Calculated properties

DFT (r2SCAN) predicts that SrMgAuSiGe in C2221 has a theoretical density of 6.452 g/cm³, an average nearest-neighbor distance of 2.682 Å, a length of lattice vector a of 6.181 Å, a unit-cell parameter b of 11.05 Å, a c-axis lattice parameter of 6.171 Å and a mean nearest-neighbour (NN) distance of silicon for a coordination number of 5 of 2.588 Å.
hybrid DFT (HSE06) gives Ga1 In2 N5 Y2 in R-3m a theoretical density of 7.203 g/cm³, an average nearest-neighbor distance of 2.314 Å, a length of lattice vector a of 3.329 Å, a c-axis lattice parameter of 39.44 Å and a ⟨dNN⟩ (Ga site, 6-fold coordination) of 2.241 Å.
DFT (PBEsol) predicts that Co1 Pd7 in Fm-3m has a theoretical density of 11.77 g/cm³, an average nearest-neighbor distance of 2.717 Å, a length of lattice vector a of 7.684 Å and a ⟨dNN⟩ (Pd site, 12-fold coordination) of 2.717 Å.
DFT (r2SCAN) predicts that Ge1 Mg1 O4 Zn1 in Cmc2₁ has a theoretical density of 5.641 g/cm³, an average nearest-neighbor distance of 1.933 Å, a length of lattice vector a of 2.860 Å, a unit-cell parameter b of 9.615 Å, a c-axis lattice parameter of 9.691 Å and a mean nearest-neighbour (NN) distance of magnesium for a coordination number of 4 of 2.064 Å.
r²SCAN+D3(BJ) predicts that In1 S3 Sb1 in Cmc2₁ has a theoretical density of 4.662 g/cm³, an average nearest-neighbor distance of 2.583 Å, a length of lattice vector a of 3.783 Å, a unit-cell parameter b of 19.02 Å, a c-axis lattice parameter of 6.590 Å and a d_avg (S site to first-shell neighbours) of 2.728 Å.
DFT (PBEsol) gives Bi1 In1 Sn1 in F-43m a theoretical density of 7.803 g/cm³, an average nearest-neighbor distance of 3.127 Å, a length of lattice vector a of 7.222 Å and a ⟨dNN⟩ (In site, 8-fold coordination) of 3.127 Å.
DFT (r2SCAN) gives Ag2 As1 Bi1 Sc4 Se4 in C222 a theoretical density of 4.738 g/cm³, an average nearest-neighbor distance of 2.625 Å, a length of lattice vector a of 6.241 Å, a unit-cell parameter b of 17.92 Å, a c-axis lattice parameter of 6.238 Å and a mean nearest-neighbour (NN) distance of arsenic for a coordination number of 4 of 2.639 Å.
r²SCAN+D3(BJ) gives H2 Hf1 Te1 in R-3m a theoretical density of 8.808 g/cm³, an average nearest-neighbor distance of 2.256 Å, a length of lattice vector a of 3.572 Å, a c-axis lattice parameter of 31.54 Å and a ⟨dNN⟩ (Te site, 7-fold coordination) of 2.918 Å.
DFT (r2SCAN) predicts that O8 Si2 Ti1 Zr1 in Immm has a theoretical density of 4.601 g/cm³, an average nearest-neighbor distance of 1.836 Å, a length of lattice vector a of 5.764 Å, a unit-cell parameter b of 6.276 Å, a c-axis lattice parameter of 6.449 Å and a ⟨dNN⟩ (Si site, 6-fold coordination) of 1.824 Å.
DFT (r2SCAN) gives Mn5 S2 Te3 in R3m (remark: not the ground state) a theoretical density of 4.265 g/cm³, an average nearest-neighbor distance of 2.563 Å, a length of lattice vector a of 4.282 Å, a c-axis lattice parameter of 53.08 Å and a ⟨dNN⟩ (Mn site, 4-fold coordination) of 2.641 Å.
DFT (r2SCAN) gives Ge1 Ti3 in Cmcm a theoretical density of 5.619 g/cm³, an average nearest-neighbor distance of 2.692 Å, a length of lattice vector a of 6.089 Å, a unit-cell parameter b of 9.201 Å, a c-axis lattice parameter of 4.563 Å and a ⟨dNN⟩ (Ge site, 12-fold coordination) of 2.835 Å.
DFT (r2SCAN) gives Ba2 I6 Na1 Tl1 in R3 a theoretical density of 4.263 g/cm³, an average nearest-neighbor distance of 3.319 Å, a length of lattice vector a of 8.610 Å, a c-axis lattice parameter of 23.00 Å and a ⟨dNN⟩ (Na site, 6-fold coordination) of 3.270 Å.
DFT (r2SCAN) gives As2 B2 In3 P3 in Imm2 a theoretical density of 4.957 g/cm³, an average nearest-neighbor distance of 2.298 Å, a length of lattice vector a of 3.765 Å, a unit-cell parameter b of 3.767 Å, a c-axis lattice parameter of 28.75 Å and a ⟨dNN⟩ (B site, 4-fold coordination) of 2.170 Å.
As measured, LaAgOS (P4/nmm) has a density of 6.3 g/cm³ (directly measured, not from X-ray cell, measured density). DFT (r2SCAN) gives LaAgOS (lanthanum silver oxysulfide) in Cmme a theoretical density of 6.225 g/cm³, an average nearest-neighbor distance of 2.399 Å, a length of lattice vector a of 5.774 Å, a unit-cell parameter b of 5.775 Å, a c-axis lattice parameter of 9.435 Å and a ⟨dNN⟩ (Ag site, 2-fold coordination) of 2.418 Å.
DFT (r2SCAN) gives In5N2P2As in Imm2 a theoretical density of 5.697 g/cm³, an average nearest-neighbor distance of 2.385 Å, a length of lattice vector a of 3.997 Å, a unit-cell parameter b of 3.999 Å, a c-axis lattice parameter of 26.96 Å and a d_avg (In site to first-shell neighbours) of 2.404 Å.
hybrid DFT (HSE06) predicts that Bi1 Ca2 O6 Sb1 in C2/m has a theoretical density of 6.057 g/cm³, an average nearest-neighbor distance of 2.088 Å, a length of lattice vector a of 9.908 Å, a unit-cell parameter b of 5.853 Å, a c-axis lattice parameter of 5.757 Å and a conventional unit-cell parameter β of 123.6 degrees.
DFT (r2SCAN) predicts that Hg3 Pb1 Te4 in P-43m has a theoretical density of 7.088 g/cm³, an average nearest-neighbor distance of 2.902 Å, a length of lattice vector a of 6.761 Å and a ⟨dNN⟩ (Pb site, 4-fold coordination) of 3.106 Å.
DFT (r2SCAN) predicts that Fe6 Ge1 Sn1 in P4/mmm has a theoretical density of 8.302 g/cm³, an average nearest-neighbor distance of 2.604 Å, a length of lattice vector a of 3.770 Å, a c-axis lattice parameter of 7.410 Å and a ⟨dNN⟩ (Sn site, 12-fold coordination) of 2.691 Å.
DFT (r2SCAN) gives Cd2 Mg2 Se1 Te3 in R3m a theoretical density of 4.645 g/cm³, an average nearest-neighbor distance of 2.745 Å, a length of lattice vector a of 4.531 Å, a c-axis lattice parameter of 44.35 Å and a ⟨dNN⟩ (Mg site, 4-fold coordination) of 2.787 Å.
DFT (PBEsol) gives As2 Mn1 in Pnnm a theoretical density of 7.395 g/cm³, an average nearest-neighbor distance of 2.367 Å, a length of lattice vector a of 5.346 Å, a unit-cell parameter b of 6.036 Å, a c-axis lattice parameter of 2.850 Å and a ⟨dNN⟩ (As site, 3-fold coordination) of 2.377 Å.
DFT (r2SCAN) predicts that SrLaCu2As2 in P-3m1 has a theoretical density of 6.361 g/cm³, an average nearest-neighbor distance of 2.682 Å, a length of lattice vector a of 4.190 Å, a c-axis lattice parameter of 8.643 Å and a ⟨dNN⟩ (Cu site, 3-fold coordination) of 2.423 Å.
DFT (PBEsol) gives Cu1 Ga5 Zr1 in P4/mmm a theoretical density of 7.244 g/cm³, an average nearest-neighbor distance of 2.591 Å, a length of lattice vector a of 4.195 Å, a c-axis lattice parameter of 6.557 Å and a ⟨dNN⟩ (Cu site, 8-fold coordination) of 2.481 Å.
DFT (r2SCAN) gives As1 Cd1 In1 Te1 in R3m a theoretical density of 5.632 g/cm³, an average nearest-neighbor distance of 2.686 Å, a length of lattice vector a of 4.440 Å, a c-axis lattice parameter of 22.26 Å and a ⟨dNN⟩ (As site, 4-fold coordination) of 2.664 Å.
In experiments on ZnAl2Se4 (chalcopyrite type, I-4), the density is 4.37 g/cm³. DFT (r2SCAN) gives ZnAl₂Se₄ (zinc aluminum selenide) in I-42m a theoretical density of 4.300 g/cm³, an average nearest-neighbor distance of 2.417 Å, a length of lattice vector a of 5.453 Å, a c-axis lattice parameter of 11.31 Å and a ⟨dNN⟩ (Al site, 4-fold coordination) of 2.410 Å.